{"formula": "tetragonal CsK3Ge9", "sg": "I4mm", "xc": "r2SCAN", "in-plane strain for the best match to the Si(001) substrate without symmetry breaking [%]": 0.7, "smallest commensurate supercell area on Si(001) with at most 2% strain [Å²]": 59, "in-plane strain for the best simple symmetry-conserving match to the silicon (001) substrate [%]": 0.7, "misfit strain for the best simple lattice match to Si(001) [%]": 0.7}
{"formula": "tetragonal Sr2SiB2O7", "sg": "P-421m", "xc": "r2SCAN", "in-plane strain for the best match to the Si(001) substrate without symmetry breaking [%]": 6.3, "in-plane strain for the best simple symmetry-conserving match to the silicon (001) substrate [%]": 6.3, "misfit strain for the best simple lattice match to Si(001) [%]": 6.3}
{"formula": "Sr2BeSi2O7", "sg": "P-421m", "xc": "r2SCAN", "in-plane strain for the best match to the Si(001) substrate without symmetry breaking [%]": 1.6, "smallest commensurate supercell area on Si(001) with at most 2% strain [Å²]": 59, "in-plane strain for the best simple symmetry-conserving match to the silicon (001) substrate [%]": 1.6, "misfit strain for the best simple lattice match to Si(001) [%]": 1.6}
{"formula": "tetragonal Na7CuTa4Sb4O24", "sg": "P-4", "xc": "r2SCAN", "in-plane strain for the best match to the Si(001) substrate without symmetry breaking [%]": 0.2, "smallest commensurate supercell area on Si(001) with at most 2% strain [Å²]": 59, "in-plane strain for the best simple symmetry-conserving match to the silicon (001) substrate [%]": 0.2, "misfit strain for the best simple lattice match to Si(001) [%]": 0.2}